DFT results

r2SCAN meta-GGA predicts that FrHF3 (space group P2_1/c) has an average QTAIM charge of Fr of 0.96 e, an average QTAIM charge of H of 0.73 e and an average QTAIM charge of F of -0.56 e.

r2SCAN+rVV10 gives C9H5ClFNO2S (space group P2_1/c) an average QTAIM charge of F of -0.68 e.

r2SCAN meta-GGA gives N-Nb2O5 an average QTAIM charge of Nb of 2.88 e and an average QTAIM charge of O of -1.15 e.

r2SCAN meta-GGA gives Mg2Ag3Zn3 (space group Pmmm) an average QTAIM charge of Mg of 1.58 e, an average QTAIM charge of Ag of -0.79 e and an average QTAIM charge of Zn of -0.26 e.

r2SCAN meta-GGA predicts that Zr2W3Si4 (space group Pnma) has an average QTAIM charge of Zr of 1.49 e, an average QTAIM charge of W of 0.10 e and an average QTAIM charge of Si of -0.82 e.

r2SCAN meta-GGA gives Hf10CuSb5 (space group I422) an average QTAIM charge of Hf of 0.97 e, an average QTAIM charge of Cu of -1.33 e and an average QTAIM charge of Sb of -1.68 e.

r2SCAN+rVV10 gives Cs2PbGeBr6 (space group Fm-3m) an average QTAIM charge of Cs of 0.88 e, an average QTAIM charge of Pb of 1.16 e, an average QTAIM charge of Ge of 1.02 e and an average QTAIM charge of Br of -0.66 e.

r2SCAN meta-GGA gives monoclinic BaIrO3 (space group C2/m) an average QTAIM charge of Ba of 1.63 e, an average QTAIM charge of Ir of 1.64 e and an average QTAIM charge of O of -1.09 e.